DFT-PBE run on BH3 in P21/c, No. 14, NSP calculation finished: ΔH_f = 0.0 eV/atom